Compound; Case; Theory; Remark; Smallest bonded C–F distance [Å]; Longest C–F bond [Å]; Interatomic distance between bonded C atoms [Å]; d(C–N_surf) [Å]; Height above the topmost non-hydrogen atom of the adsorbate-free surface [Å]
Si(100)-2×1 surface saturated with H–Si–Si–NH₂ dimers, all oriented the same way within a row; "C atom (in C4F6; bonded to 2 F and C, and to N of the surface; one of 2 alike) of reacted hexafluorobutadiene (turned into C4H4F6N2 (with H4N2 from the slab, on Si)), θ = 0.85 nm⁻²"; r2SCAN+rVV10; other products may be lower; 1.37; 1.39; 1.54; 1.40; 1.0